Simulation summary

formula & space group & system & theory & remark & IP [eV] & experimental value \\
\hline
CdHgSTe & No. 160 & (11-20) face, 6.7 Å slab & DFT (PBE) & - & 5.39 & - \\
3R-MoSe2 & - & free-standing 2D crystal, 3-layer & HSE06@PBE & doubtful & 4.98 & - \\
NaCl-type CsI & - & (001) face, 7.8 Å slab & DFT (LDA) & - & 5.60 & CsI (Pm-3m): ionisation energy 6.4 eV (photoemission threshold) \\
β-cristobalite SiO2 & No. 122 & (110) face, 7.1 Å slab & revPBE+D3(BJ) & - & 8.02 & SiO2 (amorphous): ionisation energy 9.4 eV \\
BN & - & free-standing 2D crystal & PBE+D3 & - & 5.80 & - \\
LaSbO4 & No. 60 & (100) face, 8.1 Å slab & DFT (PBE) & - & 6.67 & - \\
In3GaTe4 & Pm & sheet, 2 layers & HSE06@PBE & doubtful & 5.35 & - \\
ZnPbO2 & No. 99 & free-standing 2D crystal, 4-layer & DFT (r2SCAN) & doubtful & 4.27 & - \\
ScSnSbTe4 & - & free-standing 2D crystal & hybrid DFT (HSE06) & - & 5.21 & - \\
Ge6Si & No. 12 & (001) face, 9.2-Å-thick slab passivated with hydrogen & DFT (LDA) & - & 4.19 & - \\
Y2Se3 & R-3m & sheet, 1 layer & DFT (r2SCAN) & - & 7.07 & - \\
In2CTe & No. 160 & (11-20) face, 3.9 Å slab & DFT (PBEsol) & - & 5.05 & - \\
SnAg2BaSe4 & No. 23 & (010) face, 7.7 Å slab & HSE06@PBE & - & 6.33 & - \\
ReMoNbS6 & No. 8 & free-standing 2D crystal, 2-layer & r2SCAN+D3(BJ) & doubtful & 5.49 & - \\
Ge4STe2Se & - & sheet & hybrid DFT (HSE06) & - & 4.29 & - \\
NbYO4 & No. 13 & (001) face, 5.3 Å slab & DFT (PBEsol) & - & 7.27 & - \\
GaAl2P2As & No. 156 & (11-20) face, 5.9 Å slab & DFT (PBE) & - & 5.45 & - \\
monoclinic HfO2 & P21/c & (001) surface, 7.9 Å film & RPBE & - & 6.88 & - \\
ScGaN2 & P3m1 & (11-20) surface, 10.2 Å film & SCAN & - & 4.53 & - \\
PbCd2S3 & Imm2 & (100) surface, 8.4 Å film & DFT (PBE) & - & 5.00 & - \\
corundum-type In2O3 & - & (0001) face, 7.3 Å slab & HSE06@PBE & - & 7.92 & In2O3 (Ia-3): ionisation energy 8.15 eV \\
Si2CGe & R3m & (11-20) surface, 3.6 Å film & DFT (PBE) & - & 5.01 & - \\
MgTe & - & (11-20) thin film, around 9 angstroms thick, outermost tellurium swapped out for selenium & LAK & - & 6.43 & - \\
CdTeMoO6 & No. 113 & free-standing 2D crystal, 1-layer & rev-vdW-DF2 & - & 8.24 & - \\